DFT results

compound  symmetry  method  remark  incompressibility [GPa]
Co7Au  Fm-3m  DFT (PBEsol)  doubtful: the cell is unstable against strain in DFT  234